Formula & Symmetry & Case & Theory & Remark & Result \\
\hline
rhombohedral Se$_{6}$TaTiZr & R3 & freestanding sheet, 1 layer & LDA & doubtful: it includes the strain energy of another functional's geometry & E$_{form}$ -1.02 eV atom⁻¹ \\
rhombohedral I$_{2}$RbTl & R$\bar{3}$m & point defect Pb$_{\mathrm{Tl}}$, 1 in 7 & HISS & - & calculated largest energy gap near the Fermi level 2.807 eV; calculated ε(lowest unoccupied) − ε(highest occupied) 1.044 eV; net μ$_{spin}$ per cell 1 μB; largest atomic spin magnetic moment 0.513 μB \\